## hexagonal U3PdPt2In3 in P-6
PBEsol results
magnetic moment per atom: 0.74 μB per atom